DFT results

Compound & System & Theory & Remark & Result \\
\hline
amorphous InGaZnO4 of low density (5.53 g/cm³) & H atom (of a hydroxyl; nearest O at 0.974 and 1.80 Å; its O has Zn at 1.99 Å (which has 4 O), Zn at 2.05 Å (4 O), In at 2.50 Å (4 O)) at interstitial H (charge -1; as a hydroxyl; nearest metals Zn at 2.5 Å, Zn at 2.5 Å, In at 2.6 Å, Ga at 2.7 Å and Ga at 2.9 Å) & LAK on r²SCAN geometries & such values missed their lab check, which had only other elements; a learned potential made the glass; metals trap two of the electrons, and in HSE06 such forms are almost never as stable as charge +1 & ²H C_Q 0.261 MHz; asymmetry parameter η of the electric field gradient tensor 0.04 \\
Si0.5Ge0.5(100), with OH on each dimer's Si and H on its Ge, on alternate sides of the row & surface Si atom (bonded to O, Si and Ge, and to O of the adsorbate; 1.5 Å below the adsorbate-free surface's top heavy atom) beside reacted CO2 (inserted into a surface Ge-Si bond), coverage 0.82 per nm² & HSE06 ΔSCF on r²SCAN+rVV10 geometries & one random arrangement of the alloy; other products may be lower & Si 2p3/2 BE (vs. E$_{vac}$ of the adsorbate-free surface, one-point calibration to experiment) 105.51 eV; Si 2p3/2 core-level shift with respect to the substrate line 1.77 eV \\